Calculated properties

- Ti(OH)2I2 + H2O → Ti(OH)3I + HI TS (protolysis, gas phase), singlet PES: ωB97X-D3(BJ) incipient H–I bond distance 1.83 angstrom, Mayer bond order of the incipient H···I bond 0.64